Computed values

HSE06+D3(BJ) run on monoclinic Nb2WMo2S10 (#8), free-standing 2D crystal, 1-layer-thick film finished: WF = 6.1 eV
r2SCAN meta-GGA run on trigonal Cr2NbMoN4(11-20) slab (#156), slab thickness = 4.2 Å finished: WF = 4.0 eV
v2-sregTM run on tetragonal CaNi2In2(100) slab (#139), slab thickness = 6.5 Å finished: WF = 4.1 eV
mBEEF run on hexagonal NbPdSi(10-10) slab (#189), slab thickness = 3.7 Å finished: WF = 4.6 eV
DFT (PBEsol) run on orthorhombic Mg2ScSn3(100) slab (#65), slab thickness = 9.0 Å finished: WF = 3.9 eV
DFT (PBEsol) run on tetragonal ZrCoCu2(100) slab (#139), slab thickness = 7.2 Å finished: WF = 4.2 eV
DFT (PBEsol) run on ScTiSnN (P63mc), (11-20) surface, 7.9 Å film finished: WF = 3.4 eV
DFT (PBEsol) run on double perovskite Ba2CaReO6(100) slab (#87), slab thickness = 11.8 Å finished: WF = 2.8 eV
TASK run on orthorhombic ScPdP(001) slab (#62), slab thickness = 11.2 Å finished: WF = 2.3 eV
HSE06 hybrid DFT run on orthorhombic PtNi4CuAl4(010) slab (#38), slab thickness = 5.7 Å finished: WF = 4.7 eV
DFT (PBEsol) run on trigonal Si3CGe2(11-20) slab (#156), slab thickness = 5.5 Å finished: WF = 4.8 eV
HSE06 hybrid DFT run on hexagonal BaGeAs(11-20) slab (#187), slab thickness = 13.7 Å finished: WF = 3.3 eV
DFT (PBEsol) run on tetragonal RuRh2(001) slab (#139), slab thickness = 11.3 Å finished: WF = 4.9 eV
HSEsol run on CaCuP2, (100) film, about 10 Å thick (on the ordered crystal's own axes), with La for the outermost Ca finished: WF = 4.1 eV
HSE06 hybrid DFT run on monoclinic Au3Sn2Bi(010) slab (#11), slab thickness = 6.3 Å finished: WF = 4.5 eV
r2SCAN meta-GGA run on monoclinic Ca2RuSi2(001) slab (#12), slab thickness = 8.8 Å finished: WF = 3.0 eV
AM05 run on monoclinic Ti3Ni2Si4(001) slab (#12), slab thickness = 20.4 Å finished: WF = 3.6 eV
HSE06 hybrid DFT run on Ta4Mn (I4/m), (110) surface, 15.3 Å film finished: WF = 4.2 eV
GAM run on monoclinic Sr2ScZrO6(010) slab (#14), slab thickness = 11.6 Å finished: WF = 6.2 eV
DFT (PBEsol) run on ThCr2Si2-type GdIr2Si2(100) slab, slab thickness = 8.1 Å (remark: not the ground state) finished: WF = 4.4 eV
DFT (PBEsol) run on Mg4Pt2GaGe, (11-20) film, about 11 Å thick (on the ordered crystal's own axes), with Cd for the outermost Mg finished: WF = 4.5 eV
r2SCAN meta-GGA run on tetragonal BaZn2Si2(100) slab (#139), slab thickness = 6.7 Å finished: WF = 3.5 eV
r2SCAN meta-GGA run on Fe6Co5Ni, (10-10) film, about 10 Å thick ({211} on the underlying cubic axes) finished: WF = 4.2 eV
DFT-LDA run on Zr3Ta2C5, slab cut parallel to the (100) plane, ~14 Å slab cut parallel to {211} of the cubic parent structure, with Mo occupying the outermost Ta sites finished: WF = 5.0 eV
HSE06 hybrid DFT run on AuCd-type NbPt(100) slab, slab thickness = 6.9 Å finished: WF = 4.8 eV
DFT (PBEsol) run on cubic tantalum dihydride(111) slab (#225), slab thickness = 10.4 Å finished: WF = 4.2 eV
HSE06 hybrid DFT run on orthorhombic ordered Hf0.5Zr1.5N(010) slab (#38), slab thickness = 11.4 Å finished: WF = 3.3 eV
r2SCAN meta-GGA run on YVGe (P4/nmm), (100) surface, 3.9 Å film finished: WF = 3.1 eV
N12 run on PbSnSe2 (R3m), sheet, 3 layers (remark: doubtful) finished: WF = 5.1 eV
DFT (PBEsol) run on hexagonal V4AlC2P(11-20) slab (#187), slab thickness = 7.4 Å finished: WF = 4.0 eV
r2SCAN+SOC run on trigonal ZrNb2CN2(10-10) slab (#164), slab thickness = 8.2 Å finished: WF = 4.0 eV
HISS run on cubic MgNi2Al(110) slab (#225), slab thickness = 6.2 Å finished: WF = 4.4 eV